Task: estimate the PBE result for LiPbBO3 in P3, trigonal.
Answer: ΔEf -1.95 eV/atom

Task: estimate the r2SCAN result for BaCo12B6 in R-3m.
Answer: ΔEf -0.13 eV/atom

Q: What does r2SCAN give for Ba2ScPaO6 in C2/m, monoclinic?
A: The ΔEf is -3.65 eV/atom.

Task: estimate the r2SCAN result for NaMn2CuAs2 in Pmmn.
Answer: ΔEf -0.46 eV/atom

Q: What does r2SCAN give for Mg7Fe3O10 in P-3m1, trigonal?
A: The ΔEf is -2.46 eV/atom.

Task: estimate the PBE result for TlTaCl6 in P-3m1, trigonal.
Answer: ΔEf -1.33 eV/atom

Q: What does HSEsol give for CsLiHgCl4 in P2, monoclinic?
A: The ΔEf is -1.51 eV/atom.

Q: What does r2SCAN give for RbMn3O6 in Cm, monoclinic?
A: The ΔEf is -2.08 eV/atom.

Task: estimate the r2SCAN result for KVBr3 in P63/m, hexagonal.
Answer: ΔEf -1.58 eV/atom

Q: What does r²SCAN+U+rVV10 give for MnTiI2Cl2 in P-3m1?
A: The ΔEf is -1.28 eV/atom.

Task: estimate the r2SCAN result for ReB2-type tungsten diboride.
Answer: ΔEf -0.37 eV/atom

Task: estimate the HSEsol result for cesium tetraiodoaluminate in P21/c, monoclinic.
Answer: ΔEf -1.16 eV/atom

Q: What does r2SCAN give for NiPtAl3 in P3m1, trigonal?
A: The ΔEf is -0.85 eV/atom.

Task: estimate the r2SCAN result for TlPdSb2O8 in Immm, orthorhombic.
Answer: ΔEf -1.11 eV/atom

Task: estimate the r²SCAN+rVV10 result for sodium trichloromercurate in I-4m2, tetragonal.
Answer: ΔEf -1.27 eV/atom

Q: What does r²SCAN+rVV10 give for Ta3PoI7 in P3m1, trigonal?
A: The ΔEf is -0.50 eV/atom.